crystal  system  method  remark  ΔE_ads, reactive, from the gas phase (exothermic < 0) [eV]
phenol adsorbed on bare monoclinic ZrO2(-111)  coverage 0.75 per nm², reacted: split into C6H5O (on Zr) and H (on O), 1 O-H bond opened  HSE06-D3//r2SCAN+rVV10  other products may be lower  -2.30
SiHCl3 adsorbed on fluorinated rutile TiO2(110), with 5.2 terminal F and 5.2 bridging F per nm²  coverage 0.87 per nm², reacted: split into SiCl3 (on O) and H (on O), 1 Si-H bond opened  RPBE-D3//r2SCAN+rVV10  not checked against measurements; electrons probably enter the slab's conduction band, so it's sensitive to the cell and method; depends on the slab's thickness; the surface is metastable, as it has a lower form; other products may be lower  -1.60
MeOH adsorbed on GaN(0001), with three Cl for every four top Ga atoms  coverage 0.95 per nm², reacted: its O on 1 Ga, Cl came loose from the slab, and in the surface 6 Ga-Cl bonds opened and 2 Ga-Cl bonds formed  HSE06-D3//r2SCAN+rVV10  not checked against measurements; the slab has an unscreened polarization field; other products may be lower  -0.75
Si(OEt)4 adsorbed on bare monoclinic HfO2(001)  coverage 0.95 per nm², reacted: split into SiC6H15O3 (on Hf and O) and C2H5O (on Hf), 1 Si-O bond opened  HSE06-D3//r2SCAN+rVV10  not checked against measurements; the surface is metastable, as it has a lower form; other products may be lower  -4.54
F2 adsorbed on hydroxylated wurtzite ZnO(0001), with 5.6 bridging OH per nm²  coverage 0.92 per nm², reacted: split into 2 × F (on Zn), 1 F-F bond opened  RPBE-D3//r2SCAN+rVV10  not checked against measurements; a self-trapped state could be lower; the gap nearly closes, so it's sensitive to the cell and method; the slab has an unscreened polarization field  -3.83
trisilylamine adsorbed on hydroxylated bixbyite In2O3(111), with 3.4 bridging OH per nm²  coverage 0.56 per nm², reacted: split into Si3NH8 (on O) and H (on O), 1 Si-H bond opened  rev-vdW-DF2//r2SCAN+rVV10  not checked against measurements; electrons probably enter the slab's conduction band, so it's sensitive to the cell and method; other products may be lower  -2.43
SiHMe3 adsorbed on Ge(100)-(2×1), with one OH and one H on each dimer, and every OH on the same side of the row  coverage 0.78 per nm², reacted: split into SiC3H10O (with OH from the surface, unbound) and H (on Ge), 1 Si-H bond opened  ωB97M-V//r2SCAN+rVV10  not checked against measurements; other products may be lower  -1.54
SiMe3Cl adsorbed on bare α-Al2O3(1-102)  coverage 0.82 per nm², reacted: split into SiC3H9 (on O) and Cl (on Al), 1 Si-Cl bond opened  RPBE-D3//r2SCAN+rVV10  not checked against measurements; other products may be lower  -1.39
OH adsorbed on β-Si3N4(0001) with 6.0 Cl and 6.0 NH per nm²  coverage 0.67 per nm², reacted: its O on 1 Si, Cl came loose from the slab, and in the surface 1 Si-Cl bond opened  r2SCAN+rVV10  not checked against measurements; other products may be lower  -1.49
GaMe3 adsorbed on GaAs(110), with one OH on each top Ga and one H on each top As  coverage 0.74 per nm², reacted: split into GaC2H7O (with OH from the surface, unbound) and CH3 (on Ga), 1 Ga-C bond opened  HSE06-D3//r2SCAN+rVV10  not checked against measurements; the surface is metastable, as it has a lower form; other products may be lower  -1.68
CF2 adsorbed on Si(111), with one OH on each top Si atom  coverage 0.87 per nm², reacted: its C on 2 Si, inserted into a surface bond, and in the surface 1 Si-Si bond opened  r2SCAN+rVV10  not checked against measurements; an idealized termination; other products may be lower  -1.69
OH adsorbed on TiN(111), with a full layer of F in the places of the next N  coverage 1.08 per nm², reacted: split into O (on Ti) and HF (with F from the surface, unbound), 1 O-H bond opened  vdW-DF2  not checked against measurements; an idealized termination; other products may be lower  -3.52